Computed values

| formula | space group | functional | V/N [Å³/atom] |
|---|---|---|---|
| TeSe | P4/mmm | PET-OMat-S (machine-learned potential) | 28 |
| GeSiO<sub>4</sub> | P2<sub>1</sub> | SevenNet-l3i5+D3(BJ) (machine-learned potential) | 15 |